Simulation summary

At the PBEsol0+SOC level, Ga5P2As2Sb (R3m) ((10-10) plane strained biaxially by -0.5%) shows a theoretical smallest valence-to-conduction band gap at the same k-point of 1.032 eV, a total energy per atom referenced to zero strain of 0.585 meV/atom and a mean in-plane stress (negative in compression) of -0.850 GPa.